WC run on Fe₂CoPt₂ (I4mm) finished: density of states within about 0.2 eV of the Fermi level = 0.745 states/eV per atom, spin polarisation near the Fermi level = -33.13 %, largest spin moment on one atom = 2.807 μB
LAK run on VPd3 (I4/mmm) finished: density of states within about 0.2 eV of the Fermi level = 0.778 states/eV per atom, spin polarisation near the Fermi level = 42.92 %, largest spin moment on one atom = 1.662 μB